DFT (PBE) gives Pt2NiCu3 (P-3m1, no. 164) (-2% isotropic strain within the (0001) plane) a net magnetization of 0.13 Bohr magnetons per atom.

DFT (PBEsol) predicts that α-Sr2CrO4 (I4/mmm, no. 139) has a net magnetization of 0.28 Bohr magnetons per atom.

DFT (PBEsol) gives TiPt2Pd (P4mm) (remark: doubtful) a net magnetization of 0.00 Bohr magnetons per atom.

PBE+U gives Bi4MnO8 (P63mc) a net magnetization of 0.26 Bohr magnetons per atom.

HSE06 hybrid DFT predicts that H2MnFeO4 (Pmc21) (at 6 GPa) has a net magnetization of 0.12 Bohr magnetons per atom.

LDA (VWN) gives MoReS4 (P-6m2, no. 187) a net magnetization of 0.00 Bohr magnetons per atom.

DFT (PBE) predicts that VSeTe (P-3m1, no. 164) has a net magnetization of 0.30 Bohr magnetons per atom.

DFT (PBE) predicts that Mn5FeSn2 (Amm2) (-2.4% biaxial strain in the (010) plane) has a net magnetization of 1.25 Bohr magnetons per atom.

PBE+U predicts that Mg2Gd3Ni6 (Im-3m, no. 229) has a net magnetization of 2.00 Bohr magnetons per atom.

DFT (PBE) predicts that SrFeNO2 (P4/mmm) has a net magnetization of 0.42 Bohr magnetons per atom.

r2SCAN meta-GGA predicts that tetragonal calcium manganite has a net magnetization of 0.00 Bohr magnetons per atom.

DFT (PBEsol) predicts that SbVSe2Te2 (P2/m, no. 10) has a net magnetization of 0.00 Bohr magnetons per atom.

DFT-LDA gives FeIrPtNi (P2/m) (remark: not the ground state) a net magnetization of 0.90 Bohr magnetons per atom.

PBE+U gives Eu5Au2In4 (Pbam) a net magnetization of 3.27 Bohr magnetons per atom.

PW91 gives L12 TiCo3 (Pm-3m, no. 221) (remark: doubtful) a net magnetization of 0.69 Bohr magnetons per atom.

DFT (PBE) predicts that Y2Mn2AlB2 (C2/c) has a net magnetization of 0.00 Bohr magnetons per atom.